When the recoil ejection of Ti from the surface of clean TiN(100) after replacing N with 2 O at 11.2 nm⁻² (kick along the outward normal to the Ti atom, which has 5 Ti-O bonds to the surface and lies 0.44 Å below the highest atom, 0.71 nm² cell at 0 K, one trajectory after a recoil of 11.6 eV) is calculated with r2SCAN molecular dynamics, the greatest force pulling the Ti back is 4.87 eV/Å, the rise of the Ti at the greatest force is 1.78 Å, the angle of its flight from the normal (as the Ti comes clear) is 51 degrees, the kinetic energy of its lateral motion (as the Ti comes clear) is 0.48 eV, the kinetic energy of the slab (as the Ti comes clear) is 1.51 eV and the largest displacement in the slab (as the Ti comes clear) is 1.09 Å.